First-principles data

crystal; space group; system; theory; remark; result
elementary step cyclo[CCH2CH2CCHCH2CH2CH]* + O* -> cyclo[CCCH2CH2CCHCH2CH2]* + OH* on the Ir(211) surface; -; -; r²SCAN+rVV10//rev-vdW-DF2; not checked against measurements; reaction energy relative to isolated adsorbed species, without coadsorbate interactions -0.73 eV
chlorine–vanadium neutral-atom pair in isolation; -; lowest electronic state found, spin-unrestricted; scalar-relativistic Hartree-Fock; unlike r2SCAN's; "number of unpaired electrons (n_α − n_β) at r = 1 Å 6; number of unpaired electrons (n_α − n_β) at r = 1.2 Å 2; number of unpaired electrons (n_α − n_β) at r = 1.3 Å 2; number of unpaired electrons (n_α − n_β) at r = 1.4 Å 2; number of unpaired electrons (n_α − n_β) at r = 1.5 Å 2"
surface reaction RuF5(ads) + SiI3(ads) → RuF4(ads) + SiFI3(ads) on the Ru/Si-terminated (110) surface of CsCl-type RuSi; -; -; harmonic transition-state theory on optB88-vdW//rev-vdW-DF2; "the same calculation in rev-vdW-DF2 missed its lab check on barriers; only an estimate, as no saddle converged; further bonds break past the saddle"; "log₁₀(k_1/s⁻¹), forward step, per site with θ = 1 for each adsorbed reactant, T = 200 °C 1.9; log₁₀(k_1/s⁻¹), forward step, per site with θ = 1 for each adsorbed reactant, T = 300 °C 3.4; log₁₀(k_1/s⁻¹), forward step, per site with θ = 1 for each adsorbed reactant, T = 400 °C 4.4; base-10 logarithm of the per-site reverse rate constant in s⁻¹ at 300 °C and unit coverages 8.1"
HfCp(NMe2)3 adsorbed on fluorinated β-Ga2O3(010), with 2.9 terminal F and 8.7 bridging F per nm²; -; coverage 0.73 per nm², intact; r²SCAN+rVV10; the surface is metastable, as it has a lower form; "surface deformation energy 2.24 eV; ΔE_def of the adsorbate 2.32 eV; ΔE_int of the deformed adsorbate and slab -7.90 eV; ΔE_c,nl on adsorption (nonlocal dispersion term) -1.02 eV"
amorphous In-Ga-Zn oxide (In:Ga:Zn = 10:1:1); -; "O atom (of a hydroxyl; neighbours In at 2.29 Å (which has 6 O), In at 2.34 Å (6 O), In at 2.43 Å (6 O); H at 0.974 Å; 0.97 Å from the defect) at interstitial H (charge +1; as a hydroxyl; nearest metals In at 2.6 Å, In at 2.7 Å, In at 2.7 Å, Ga at 2.9 Å and In at 3.0 Å), 1 eV broadening, energy scale calibrated to ZnO's measured peak"; r²SCAN with a full core hole; "such values missed their lab check; a learned potential made the glass"; "O K-edge XANES onset energy at σ = 0.25 Mb 533.32 eV; centroid energy of the O K-edge absorption spectrum between 528 and 548 eV 538.92 eV; O K-edge NEXAFS peak energy (sole peak) 535.7 eV"
HfO2/SiO2/Si0.75Ge0.25(001) (channel strained to Si); -; "Si dangling bond (backed by one Ge, one O and one Si) (charge 0; spin moment 1 μB; 0.6 Å into the Si0.75Ge0.25 from the Si0.75Ge0.25/SiO2 interface at the channel's upper face; nearest its centre are Si at 0.0 Å, O at 1.7 Å and Si at 2.3 Å) in a stack"; PBEsol on HSE06 geometries; "atoms' shifts narrowly missed their lab check; one small model of the interface; the alloy is an ordered stand-in"; "defect-induced initial-state O 1s core-level shift for one atom 3.4 Å from the defect center 0.03 eV; defect-induced initial-state Si 2p core-level shift for one atom 3.6 Å from the defect center 0.03 eV; defect-induced initial-state Ge 2p core-level shift for one atom 3.6 Å from the defect center 0.00 eV; defect-induced initial-state Ge 2p core-level shift for one atom 3.7 Å from the defect center 0.02 eV; defect-induced initial-state Si 2p core-level shift for one atom 3.7 Å from the defect center -0.02 eV; defect-induced initial-state Si 2p core-level shift for one atom 3.8 Å from the defect center -0.01 eV"
In3AlAs4; P-43m; Ni on Al's site, an ordered alloy; r²SCAN+rVV10; -; "Bader charge of the Ni atom in charge state 0 0.38 e; Bader charge of the Ni atom in charge state -1 0.39 e"
(100) crystal face of the δ form of ZnCl2; -; reaction Zn(acac)2* → Zn vacancy + Zn(acac)2(g) at a top Zn atom (originally bonded to 4 Cl), 1.82 nm² cell; HSE06-D3(BJ)//r²SCAN+rVV10; not checked against measurements; energy required for desorption of the etch product 1.77 eV
MoO2F2 + SiH2Cl2 → MoO(SiH2ClO)ClF2 (addition, gas phase); -; -; ωB97M-V//ωB97X-D3(BJ); not checked against measurements; 298 K activation enthalpy for the singlet channel measured from the separated-reactant asymptote 54.8 kJ/mol
clean (100) surface of silicon with p(2×2) ordering of buckled dimers; -; "O atom (in C6H15O3Si; bonded to C and Si; one of 2 alike) of reacted Si(OEt)4 (split into C6H15O3Si (on Si) and C2H5O (on Si)), coverage 0.85 per nm²"; r²SCAN on r²SCAN+rVV10 geometries; other products may be lower; "ground-state q_Bader(O) -1.40 e; O Bader charge (core-hole state, incl. hole charge) -0.80 e; core-hole-induced increase in the adsorbate's Bader electron count (overestimates CT) 0.25"
gas-phase reaction ZrF(OH)3 → Zr(OH)3 + F; -; -; a collision-limit estimate on PBE0-D3(BJ); not checked against measurements; "log10 of the upper-bound first-order rate constant (s⁻¹) in the high-pressure limit at 200 °C -53.1; log10 of the upper-bound first-order rate constant (s⁻¹) in the high-pressure limit at 300 °C -41.0; log10 of the upper-bound first-order rate constant (s⁻¹) in the high-pressure limit at 400 °C -32.5"
the gas-phase protolysis IrCp(CO)2 + N2H4 → Ir(NH2NH)(CO)2 + CpH; -; -; transition-state theory with Eckart tunneling on ωB97M-V//ωB97X-D3(BJ); this method missed its lab check on rates; "log₁₀ of the rate coefficient in cm³ molecule⁻¹ s⁻¹ at 100 °C in the high-pressure limit -31.3; log₁₀ of the rate coefficient in cm³ molecule⁻¹ s⁻¹ at 200 °C in the high-pressure limit -27.7; log₁₀ of the rate coefficient in cm³ molecule⁻¹ s⁻¹ at 300 °C in the high-pressure limit -25.4; log₁₀ of the rate coefficient in cm³ molecule⁻¹ s⁻¹ at 400 °C in the high-pressure limit -23.7"
hydroxylated (0001) surface of α-Al2O3 with a bridging OH density of 15.3 nm⁻²; -; "surface O atom (bonded to H and 2 Al, and to Ti of the adsorbate; donating 2 H bonds to O; level with the adsorbate-free surface's top heavy atom; one of 3 alike) beside intact adsorbed TiCl4, coverage 0.73 per nm²"; PBEsol ΔSCF on r²SCAN+rVV10 geometries; its lab check passed, but had no case like this; "BE(O 1s) relative to E_vac of the surface prior to adsorption (single-line experimental calibration) 535.92 eV; O 1s relative binding energy (substrate line set to zero) 1.58 eV"
OH-terminated α-cristobalite SiO2(101) bearing 4.9 single Si–OH groups per square nanometer; -; adsorbed product of the step Y-O-H* + HfCl4 → Y-O-HfCl3* + HCl (earlier: YCp3 binds at O-H and loses Cp as CpH, then H2O replaces the grafted group's Cp with OH, releasing CpH (twice)), coverage 0.61 per nm²; r²SCAN on r²SCAN+rVV10 geometries; "one OH had gained or lost an atom beforehand, which the equation doesn't show; the product may have lower forms"; ΔE_vac relative to the adsorbate-free surface 0.02 eV
TiBr4 adsorbed on Si0.5Ge0.5(100)-(2×1), with one H on each dimer atom; -; coverage 0.82 per nm², intact; r²SCAN+rVV10; "not checked against measurements; one random arrangement of the alloy"; ΔE_ads (negative means binding) -0.42 eV
cleavage of bromine from surface-bound SiBr2Cl2, with SiBrCl2 and Br both staying adsorbed, on tetragonal WSi2(112) terminated by silicon; -; -; harmonic transition-state theory on rev-vdW-DF2; this method missed its lab check on barriers; "base-10 logarithm of the forward reaction rate constant in s⁻¹ at 200 °C 8.8; base-10 logarithm of the forward reaction rate constant in s⁻¹ at 300 °C 9.5; base-10 logarithm of the forward reaction rate constant in s⁻¹ at 400 °C 9.9; base-10 logarithm of the per-site reverse rate constant in s⁻¹ at 300 °C and unit coverages -5.0; base-10 logarithm of the reactive sticking coefficient at 300 °C -3.6"
GaSb; F-43m; slip by 1/2[1-10] on (111), in the shuffle set; r2SCAN; -; magnitude of the slip vector 4.336 Å
gaseous CF2Cl; -; name: chlorodifluoromethyl radical; r²SCAN-D4//ωB97X-D3(BJ); this method's mean absolute error is over its lab check's limit; adiabatic electron affinity (EA_a) 1.88 eV
a-InGaZnO4 obtained at a quenching rate of 270 K ps⁻¹; -; "In atom (bonded to 5 O; to 6 O without the defect; 3.03 Å from the defect) at an O vacancy holding one H (charge +1; as H on metal; the missing O was bonded to 2 In and 2 Zn; nearest metals Zn at 1.7 Å, Zn at 2.0 Å, In at 2.1 Å, In at 3.0 Å and In at 3.5 Å)"; r2SCAN; "such values missed their lab check, which had only other elements; a learned potential made the glass; the sign means little, as η is near 1"; "QCC C_Q for In-115 297 MHz; η (EFG) 0.93"
Sn on B's site beside Cl on N's site in free-standing monolayer h-BN; -; -; r²SCAN+rVV10 + spin-orbit coupling; such values missed their lab check; "(+1/0) level relative to the valence band maximum 0.69 eV; position of the +1/0 defect transition level relative to E_vac -5.35 eV; acceptor ionization energy (0/−1) 3.06 eV; position of the 0/-1 defect transition level relative to E_vac -2.98 eV"
clean Rh(111); -; "surface Rh atom (bonded to 9 Rh, and to Cl of the adsorbate; level with the adsorbate-free surface's top heavy atom; one of 6 alike) beside reacted SOCl2 (split into OS (on Rh) and 2 × Cl (on Rh)), coverage 1.01 per nm²"; PBEsol ΔSCF on r²SCAN+rVV10 geometries; other products may be lower; "Fermi-referenced Rh 3d5/2 XPS binding energy calibrated to a single measured peak 306.86 eV; Rh 3d5/2 relative binding energy (substrate line set to zero) -0.36 eV"
B-tantala; -; Au interstitial; G₀W₀@r²SCAN + r²SCAN relaxation energies; "a lower state may be missing; spin-orbit coupling matters here, and is left out; less sure for a partly filled d or f shell; the host's gap is unsure; not converged with the cell's size; not checked against measurements"; (+3/+1) level relative to the valence band maximum 1.54 eV
amorphous indium-gallium oxide (1:1 In:Ga); -; O atom (neighbours Ga at 1.86 Å (which has 4 O), In at 2.11 Å (5 O), In at 2.17 Å (5 O)), defect-free, quenched sample 2, 1 eV broadening, energy scale calibrated to ZnO's measured peak; LAK with a full core hole on r²SCAN geometries; "such values missed their lab check; a learned potential made the glass"; "O K-edge XANES onset energy at σ = 0.25 Mb 531.74 eV; centroid energy of the O K-edge absorption spectrum between 528 and 548 eV 538.20 eV; 1st peak energy in O K-XANES (of 3 peaks) 533.7 eV; hν at the 2nd of 3 O K-edge absorption maxima 537.4 eV; photon energy at the 3rd of 3 O K-edge absorption maxima 544.9 eV"
gallium(III) phosphide (GaP); #216; Ca substituting for Ga at the (111) coherent twin boundary, a rotation twin, charge -1, relative to its site in the bulk on the polar fault's lower-energy side; HSE06 on r²SCAN geometries (VASP); "not checked against measurements; uncertain by about 0.005 eV from the potential step across the fault"; "site energy at 1.2 Å from the fault center toward the anion face (hexagonal stacking) -0.055 eV; site energy at 2.0 Å from the fault center toward the cation face (cubic stacking) -0.113 eV"
near-interfacial O vacancy in the Al2O3/GaAs(001) heterostructure (Ga-terminated substrate); -; 5.8 Å into the amorphous Al2O3 from interface 1, the upper cation-terminated (001) face of GaAs against Al2O3, total charge +1, reaction: H in the O vacancy → the vacancy + H on a nearby anion; HSE06 + transition-state theory with a kT/h prefactor; "one path at one site in one model; an end point may not be fully relaxed; not checked against measurements"; "log₁₀ of the forward reaction rate (s⁻¹) including zero-point energy at 125 °C -14.3; log₁₀ of the forward reaction rate (s⁻¹) including zero-point energy at 400 °C -3.0; decadic logarithm of the ZPVE-corrected rate constant of the reverse reaction in s⁻¹ at 125 °C 10.1; decadic logarithm of the ZPVE-corrected rate constant of the reverse reaction in s⁻¹ at 400 °C 11.5"
the reaction CHCHCH* → C2H2* + CH* on Si-terminated CoSi2(111); -; -; r²SCAN+rVV10//rev-vdW-DF2; the same calculation in rev-vdW-DF2 missed its lab check; activation barrier relative to the adsorbed reactant 1.36 eV
clean AlAs(110) surface; -; "reaction In(CH3)3(g) → In(CH3)2* + CH3* (dissociative adsorption; In(CH3)2 goes to the As atom and CH3 to the Al atom) at two bonded surface atoms (bare Al and bare As), 1.36 nm² cell"; r²SCAN+rVV10; -; ZPE(product) − ZPE(separated reactants) 0.05 eV
TiN(111), with a full layer of O in the places of the next N, and H on one O in three; -; N atom (bonded to 2 H and 2 C) of intact adsorbed HNMe2, coverage 1.08 per nm²; r²SCAN ΔSCF on r²SCAN+rVV10 geometries; "its lab check passed, but had no case like this; an idealized termination; at best metastable, as a reacted form is lower; the hole is probably overscreened in this small cell"; "Fermi-referenced N 1s XPS binding energy calibrated to a single measured peak 401.77 eV; N 1s relative binding energy (substrate line set to zero) 4.55 eV; final-state component of the N 1s CLS (referenced to the substrate line) 2.47 eV"
clean W(110); -; one impact of a neutral 50 eV Ar atom, incident along the normal, aimed at a point 0.1 Å from the highest W atom, on a line that passes 0.10 Å from W at the top and 1.48 Å from W 2.1 Å below the top, slab at 0 K, depths below the host's highest atom, negative above it; r²SCAN molecular dynamics; one trajectory, not a mean; "instantaneous projectile kinetic energy (t = 0.8 fs) 50.02 eV; instantaneous projectile kinetic energy (t = 5 fs) 49.99 eV; instantaneous projectile kinetic energy (t = 9.2 fs) 49.89 eV; instantaneous projectile kinetic energy (t = 13.4 fs) 49.00 eV; instantaneous projectile kinetic energy (t = 17.7 fs) 38.55 eV; instantaneous projectile kinetic energy (t = 21.8 fs) 2.98 eV"
clean Ru(0001); -; "tetrakis(dimethylamido)hafnium adsorbed on a full inhibitor layer of acetic acid (bound by AcOH → C2H3O2* + ½ H2; 7.6 per nm²), less one molecule per cell,, 1.57 nm² cell"; r²SCAN+rVV10; not checked against measurements; ΔE_ads for the molecularly adsorbed state (negative = stable) -0.62 eV
an isolated pair of neutral Ne and Ge atoms; -; lowest electronic state found, classical scattering by the repulsive part of the potential, by centre-of-mass energy; scalar-relativistic LDA; not checked against measurements; "transport cross-section σ_tr at E = 100 eV 2.69 Å²; transport cross-section σ_tr at E = 300 eV 1.61 Å²; transport cross-section σ_tr at E = 1000 eV 0.763 Å²; transport cross-section σ_tr at E = 3000 eV 0.347 Å²"
gas-phase dissociative ionization e⁻ + Hf(vinyl)(OMe)3 → Hf(OMe)3 + C2H3⁺ + 2 e⁻; -; -; ωB97M-V//ωB97X-D3(BJ); not checked against measurements; thermochemical onset at 0 K 12.24 eV